HISS run on an O vacancy with added N near the interface of amorphous HfO2 on amorphous In3GaZn2O8, 0.5 Å into the amorphous In3GaZn2O8 from interface 2 (remark: one site in one model; a metastable level in HSE06; the glass itself may hold the carrier; the defect moves or rebonds away from this site; includes a wider rearrangement of the stack; the same calculation in HSE06 missed its lab check) finished: defect level (+5/+4) above EV of a-In3GaZn2O8 = 2.26 eV